crystal & symmetry & theory & calculated smallest valence-to-conduction band separation at the same k-point [eV] \\
\hline
Co2Fe3Sn(PO4)6 & P1 & HSE06 & 1.04 \\